Simulation summary

Within PET-OMat-S (machine-learned potential), MnPtTe2 (P-3m1) is found to have a lowest Γ-point phonon frequency excluding acoustic modes (imaginary reported as negative) of 55.85 cm^-1.
Eu2ZrTiO6 (P4/mmm) was studied in PBEsol, where its magnetic moment per atom equals 1.4 μB/atom.
Within PBEsol, Li8SnO6 (P63cm) is found to have a formation energy from the elements of -1.9 eV per atom.
AlB7N8 (Pmm2) was studied in r2SCAN+D3(BJ), where its cell length a equals 2.558 Å, its b lattice parameter equals 6.636 Å, its unit-cell edge length c equals 9.011 Å, its density equals 2.330 g cm⁻³ and its mean nearest-neighbour distance equals 1.459 Å.
IrCo2Cu2Al10 (P4mm) was studied in PBEsol, where its atomic volume equals 16 A^3/atom.
NiCu3 (Pmmm) was studied in PBE, where its density equals 8.936 g cm⁻³, its mean nearest-neighbour distance equals 2.523 Å, its cell length a equals 2.551 Å, its b lattice parameter equals 3.561 Å, its unit-cell edge length c equals 5.100 Å and its average nearest-neighbor distance at the 12-coordinate Ni site equals 2.533 Å.
Within revPBE, a freestanding sheet of VMo2S6 (at the lattice parameters of VSn2S6) is found to have a work function φ of 5.8 eV.
GaAl6N7 (R3m) (pressurized to 5 GPa) was studied in PBEsol, where its atomic volume equals 10 A^3/atom.
BaSrNI (R3m) was studied in PBE, where its isotropic shear modulus μ (Hill approximation) equals 19.69 GPa, its E_VRH equals 50.29 GPa, its elastic tensor component C11 equals 65.08 GPa, its elastic tensor component C12 equals 28.72 GPa and its elastic tensor component C13 equals 19.48 GPa.
In2Ga3AlN6 (P3m1) was studied in SevenNet-0 (machine-learned potential), where its formation energy from the elements equals -0.4 eV per atom.
Fe2Ge3Si (Fmm2) ([001], [010] shear strain component = +3%) was studied in PBE, where its magnetic moment per atom equals 0.0 μB/atom.
CaPbTi2O5Se (Amm2) was studied in r²SCAN (remark: doubtful), where its effective mass of electrons equals 0.96 m0.